Calculated properties

* trigonal Zn2Cr4CP (P-3m1): HSE06 (remark: doubtful: it relaxed to a cell whose proportions differ from the given one's by over 8%) magnetic moment 1.33 Bohr magnetons per atom
* tetragonal Al8Nb (I4/mmm): MS0 computed bandgap 0.00 eV
* tetragonal ZnLiKS2 (I-4m2), lattice fixed to that of RbLiZnS2: PBEsol K_0 26 GPa
* tetragonal Ga2SbBi (P-4m2): PET-OMAD-S (machine-learned potential) K_0 43 GPa
* orthorhombic VTaO4 (Pmc2_1): PBEsol lowest q = 0 optical phonon frequency ν_opt (minus sign if imaginary) 35.71 1/cm
* orthorhombic Ni2Pd3RuSi3 (Amm2): PBEsol E_form -0.62 eV per atom
* trigonal TiW2SiC4 (P3m1): HSE06 E_form 0.23 eV per atom
* Ca3ZnTaNbO9 (P3m1): PBEsol E_form -2.79 eV per atom
* tetragonal Pd5YS (P4/mmm): PBEsol E_form -0.62 eV per atom
* Al7PSb6 (I-4m2): HSE06 E_form -0.32 eV per atom
* rhombohedral In4SeS (R-3m), P = 2 GPa: HSE06 computed bandgap 0.00 eV
* tetragonal AuCsBr2 (P4/nmm): PET-OMAD-S (machine-learned potential) single-crystal elastic constant C11 23.24 GPa, single-crystal elastic constant C12 24.56 GPa, single-crystal elastic constant C13 10.17 GPa, single-crystal elastic constant C33 33.01 GPa, single-crystal elastic constant C44 3.31 GPa